With r2SCAN+rVV10, we obtain for Hf<sub>26.3</sub>Al<sub>5.1</sub>Zr<sub>2.7</sub>O<sub>65.8</sub> glass (remark: a learned potential made the glass; this method failed its lab check; its conductivities tend to be low) a thermal conductivity at 600 K from Allen-Feldman theory of 1.03 W/m-K. With r2SCAN+rVV10, we obtain for Si<sub>30.9</sub>Ca<sub>7.3</sub>Mg<sub>4.7</sub>O<sub>23.4</sub>N<sub>33.7</sub> glass (remark: a learned potential made the glass; this method failed its lab check; its conductivities tend to be low) a thermal conductivity at 600 K from Allen-Feldman theory of 1.32 W/m-K.